DFT results

## B2 RuTi in Pm-3m, No. 221, Er at the Ti position, site fraction 1/16
DFT (r2SCAN) results
remark: doubtful: it includes the strain energy of another functional's geometry
substitution energy: 2.2 eV

## orthorhombic CuPd2Zr in Pmmn, No. 59
MACE-MPA-0 (machine-learned potential) results
bulk modulus: 153 GPa

## monoclinic Na4Cd4P2BiSb in Pm, No. 6
DFT (r2SCAN) results
energy of mixing from Na2Cd2PSb and Na2Cd2PBi in the R3m structure: 0.647 meV/atom

## Nb7Ru in I4/mmm
PET-OMat-S (machine-learned potential) results
elastic constant C44: 26.95 GPa
Poisson's ratio (Hill average): 0.404
longitudinal speed of sound in a polycrystal: 5.220 km/s
transverse speed of sound in a polycrystal: 2.098 km/s
elastic Debye temperature: 271.7 K

## Ru3Co2Cu in Amm2, (010) surface, 3.9 Å film
DFT (PBEsol) results
density of states within about 0.2 eV of the Fermi level: 1.404 states/eV per atom
spin polarisation near the Fermi level: -3.73 %
largest spin moment on one atom: 1.660 μB

## hexagonal AlZnMg6 in P-6m2, No. 187, Ge at the Al position, site fraction 1/6
r2SCAN+SOC results
remark: doubtful: it includes the strain energy of another functional's geometry
substitution energy: -0.3 eV

## monoclinic SnAg5Se6 in C2/m, No. 12, (010) slab, t_film = 11.6 Å
r2SCAN+SOC results
remark: doubtful: it includes the strain energy of another functional's geometry
surface energy: 0.5 J/m²

## monoclinic SnPb4S4Se in C2/m, No. 12, neutral Sn antisite on the Pb site (next to 6 S), 30 atoms per supercell
HISS results
remark: doubtful: the cells may differ in a second way, such as a distortion that only some of them made, so their differences needn't come from the stated change
calculated widest gap near the Fermi level: 0.781 eV
calculated gap between filled and empty levels: 0.781 eV

## tetragonal Sr4Ba3 in I4/mmm, No. 139, (101) slab, t_film = 9.5 Å
hybrid DFT (HSE06) results
density of states within about 0.2 eV of the Fermi level: 1.349 states/eV per atom

## hexagonal Co6CaAs4 in P-6m2, No. 187, Ir at the Co position (11-fold site), site fraction 1/18
r2SCAN+rVV10 results
remark: doubtful: the cells may be in different spin or electronic states, so their differences needn't come from the stated change
substitution energy: -0.2 eV

## hexagonal TaN in P-62m, No. 189, Ga at the Ta position (6-fold site), site fraction 1/18
DFT (PBEsol) results
substitution energy: 4.2 eV

## Au3Cu7 in C2/m, (100) surface, 19.9 Å film
DFT (r2SCAN) results
work function: 4.6 eV

## tetragonal ZnRhMg in I4mm, No. 107, Cd at the Mg position, site fraction 1/9
DFT (r2SCAN) results
lattice constant a: 3.124 Å
lattice constant c: 9.223 Å
mean distance from the doped site to its 14 nearest neighbours: 2.922 Å
change in volume per atom: 0.690 %

## AuCu4 in Immm, (010) surface, 5.3 Å film
DFT (PBEsol) results
surface energy: 1.7 J/m²
expt.: Cu0.8Au0.2 (alloy): mean surface energy 1.16 J/m² (1123 K)

## hexagonal Al3PtY3Ge2 in P-62m, No. 189, neutral interstitial Pt, 27 atoms per supercell
DFT (r2SCAN) results
density of states within about 0.4 eV of the Fermi level: 0.356 states/eV per atom

## Au3In2Bi in Cmcm, (010) surface, 11.5 Å film
DFT (PBEsol) results
density of states within about 0.2 eV of the Fermi level: 0.386 states/eV per atom